Simulation summary

With an optimally tuned hybrid (PBE-based), we obtain for GaNdTe2 (space group #11) (remark: 4f levels left out) a calculated E_g,dir − E_g,fund (OT hybrid functional) of 0.07 eV, a tuned fraction of short-range exact exchange of 23.0 % and a quadratic spread of the Wannier function used to tune the functional of 7.44 Å².
With an optimally tuned hybrid (PBE-based, with a spin-orbit correction), we obtain for InSbS3 (space group Pnma) a calculated E_g,dir − E_g,fund (OT hybrid functional) of 0.15 eV.
Calculations on Sr3SbBO3 (space group #194) with an optimally tuned hybrid (PBE-based, with a spin-orbit correction) yield a calculated E_g,dir − E_g,fund (OT hybrid functional) of 0.16 eV.
Calculations on Li2ZrTeO6 (space group R3) with an optimally tuned hybrid (PBE-based, with a spin-orbit correction) yield a calculated E_g,dir − E_g,fund (OT hybrid functional) of 0.35 eV.
Calculations on CdMg2O3 (space group #164) with an optimally tuned hybrid (PBE-based, with a spin-orbit correction) yield a calculated E_g,dir − E_g,fund (OT hybrid functional) of 0.17 eV.
With an optimally tuned hybrid (PBE-based), we obtain for B1 LiCl a calculated E_g,dir − E_g,fund (OT hybrid functional) of 0.00 eV, a tuned fraction of short-range exact exchange of 47.4 % and a quadratic spread of the Wannier function used to tune the functional of 1.36 Å².
Calculations on orthorhombic YLaO3 (space group #62) with an optimally tuned hybrid (PBE-based, with a spin-orbit correction) yield a calculated E_g,dir − E_g,fund (OT hybrid functional) of 0.03 eV.
With an optimally tuned hybrid (PBE-based, with a spin-orbit correction), we obtain for Pb2GeS4 (space group #14) a calculated E_g,dir − E_g,fund (OT hybrid functional) of 0.16 eV.
Calculations on 3C-SiC (space group F-43m) with an optimally tuned hybrid (PBE-based) yield a calculated E_g,dir − E_g,fund (OT hybrid functional) of 3.47 eV, a tuned fraction of short-range exact exchange of 24.1 % and a quadratic spread of the Wannier function used to tune the functional of 2.06 Å².
Calculations on In2Zn2O5 (space group #160) with an optimally tuned hybrid (PBE-based, with a spin-orbit correction) yield a calculated E_g,dir − E_g,fund (OT hybrid functional) of 0.00 eV.
Calculations on SnAu2BaS4 (space group #20) with an optimally tuned hybrid (PBE-based, with a spin-orbit correction) yield a calculated E_g,dir − E_g,fund (OT hybrid functional) of 0.35 eV.
With an optimally tuned hybrid (PBE-based, with a spin-orbit correction), we obtain for MgHgSn2P4 (space group I-4) a calculated E_g,dir − E_g,fund (OT hybrid functional) of 0.00 eV.
Calculations on GaCd2AgSe4 (space group #121) with an optimally tuned hybrid (PBE-based, with a spin-orbit correction) yield a calculated E_g,dir − E_g,fund (OT hybrid functional) of 0.00 eV.
Calculations on Sr4Ba3O7 (space group #71) with an optimally tuned hybrid (PBE-based, with a spin-orbit correction) yield a calculated E_g,dir − E_g,fund (OT hybrid functional) of 0.01 eV.
With an optimally tuned hybrid (PBE-based, with a spin-orbit correction), we obtain for B3 ZnO a calculated E_g,dir − E_g,fund (OT hybrid functional) of 0.00 eV.
With an optimally tuned hybrid (PBE-based), we obtain for tetragonal Na3PS4 (space group #114) a calculated E_g,dir − E_g,fund (OT hybrid functional) of 0.00 eV, a tuned fraction of short-range exact exchange of 34.8 % and a quadratic spread of the Wannier function used to tune the functional of 3.20 Å².
With an optimally tuned hybrid (PBE-based, with a spin-orbit correction), we obtain for Y3O4Cl (space group Cmcm) a calculated E_g,dir − E_g,fund (OT hybrid functional) of 0.00 eV.
With an optimally tuned hybrid (PBE-based, with a spin-orbit correction), we obtain for Ag2ZnGeS4 (space group I-42m) a calculated E_g,dir − E_g,fund (OT hybrid functional) of 0.00 eV.
Calculations on CO2 (space group R-3c) with an optimally tuned hybrid (PBE-based) yield a calculated E_g,dir − E_g,fund (OT hybrid functional) of 0.11 eV, a tuned fraction of short-range exact exchange of 47.4 % and a quadratic spread of the Wannier function used to tune the functional of 2.08 Å².
Calculations on MgBeSi2P4 (space group I-4) with an optimally tuned hybrid (PBE-based) yield a calculated E_g,dir − E_g,fund (OT hybrid functional) of 0.00 eV, a tuned fraction of short-range exact exchange of 24.5 % and a quadratic spread of the Wannier function used to tune the functional of 2.75 Å².
With an optimally tuned hybrid (PBE-based, with a spin-orbit correction), we obtain for ZrOSe (space group P213) a calculated E_g,dir − E_g,fund (OT hybrid functional) of 0.70 eV.
Calculations on wurtzite-derived Zn2PN3 with an optimally tuned hybrid (PBE-based, with a spin-orbit correction) yield a calculated E_g,dir − E_g,fund (OT hybrid functional) of 0.81 eV.
Calculations on Zn3P2S8 (space group #119) with an optimally tuned hybrid (PBE-based, with a spin-orbit correction) yield a calculated E_g,dir − E_g,fund (OT hybrid functional) of 0.07 eV.
With an optimally tuned hybrid (PBE-based, from HSE06's permittivity, with a spin-orbit correction), we obtain for PbTiO4 (space group I41md) (permittivity: HSE06) a calculated E_g,dir − E_g,fund (OT hybrid functional) of 0.00 eV.
With an optimally tuned hybrid (PBE-based, with a spin-orbit correction), we obtain for CuBaSiTe3 (space group #7) a calculated E_g,dir − E_g,fund (OT hybrid functional) of 0.12 eV.
With an optimally tuned hybrid (PBE-based, with a spin-orbit correction), we obtain for pyrite-type ZnSe2 (space group #205) a calculated E_g,dir − E_g,fund (OT hybrid functional) of 0.34 eV.
With an optimally tuned hybrid (PBE-based, with a spin-orbit correction), we obtain for Al4CdSb4S (space group #160) a calculated E_g,dir − E_g,fund (OT hybrid functional) of 0.00 eV.
With an optimally tuned hybrid (PBE-based, with a spin-orbit correction), we obtain for SnZn2GeN4 (space group #31) a calculated E_g,dir − E_g,fund (OT hybrid functional) of 0.00 eV.
Calculations on K2PtTe2 (space group Immm) with an optimally tuned hybrid (PBE-based, with a spin-orbit correction) yield a calculated E_g,dir − E_g,fund (OT hybrid functional) of 0.71 eV.
With an optimally tuned hybrid (PBE-based, with a spin-orbit correction), we obtain for Li2BrCl (space group P3m1) a calculated E_g,dir − E_g,fund (OT hybrid functional) of 0.00 eV.
With an optimally tuned hybrid (PBE-based, with a spin-orbit correction), we obtain for Pa2Pb2O7 (space group #65) a calculated E_g,dir − E_g,fund (OT hybrid functional) of 0.48 eV.
Calculations on Cu2BaGeSe4 (space group #152) with an optimally tuned hybrid (PBE-based, with a spin-orbit correction) yield a calculated E_g,dir − E_g,fund (OT hybrid functional) of 0.00 eV.